Compound; Space group; System; Method; Result
HfFe4Zr; F-43m; uniaxial [001] strain of +2%, laterally clamped; DFT (PBEsol); "average distance from each atom to its closest neighbor 2.576 angstrom; shortest Hf–X distance (X in the first shell) 2.862 angstrom; longest Hf bond length in the first coordination shell 3.005 angstrom"
TiIr3SiGe; P-6m2; on the lattice of TiNi3SiGe; DFT (r2SCAN); "average distance from each atom to its closest neighbor 2.430 angstrom; average first-shell bond length around the Ir site 2.648 angstrom"